DFT results

compound & symmetry & method & result \\
\hline
Li3Bi2NpSe6 & C2/m & HSE06 & calculated energy band gap 2.2 eV \\
CsBiBrF3 & C2/m & r2SCAN shifted to the HSE06 gap + spin-orbit coupling & refractive index n at 19° from [100] (λ = 589 nm) 1.80; refractive index for 589 nm light polarised parallel to the b-axis 1.80; refractive index n for 589 nm light polarised at 28° to the c axis 1.92 \\